{"formula": "a-InGaZnO4 (cooling rate 3 K/ps)", "case": "Ga atom (bonded to 5 O; 3.88 Å from the defect) at an O vacancy (charge +2; the missing O was bonded to 1 In, 1 Ga and 2 Zn; nearest metals Zn at 2.2 Å, In at 2.5 Å, Ga at 2.7 Å, Zn at 3.0 Å and In at 3.5 Å)", "xc": "LAK on r²SCAN geometries", "remark": "such values missed their lab check; a learned potential made the glass; includes a lasting rearrangement of the glass", "nuclear quadrupole coupling constant C_Q of ⁷¹Ga [MHz]": 17.3}